DFT results

compound, system, functional, remark, log10 of the reaction rate per free site (s⁻¹) from the gas at 1 Torr and 150 °C, log10 of the reaction rate per free site (s⁻¹) from the gas at 1 Torr and 250 °C, log10 of the reaction rate per free site (s⁻¹) from the gas at 1 Torr and 350 °C, log10(k/s⁻¹) from the adsorbed state at 150 °C, log10(k/s⁻¹) from the adsorbed state at 250 °C, log10(k/s⁻¹) from the adsorbed state at 350 °C
amorphous HfO2 with 6.7 F per nm², "ligand transfer F* + SiCl2(CH3)2 → Cl* + SiFCl(CH3)2, which hands Cl to a top Hf atom (originally bonded to 5 F and 1 O), 1.19 nm² cell", transition-state theory on r2SCAN+rVV10, "this method missed its lab check on barriers; a higher saddle may lie on the way; one patch of a glass that a learned potential made; the barrier may be largely the molecule's release from another site; the surface is metastable, as it has a lower form", -2.3, -1.9, -1.6, -1.6, 0.9, 2.5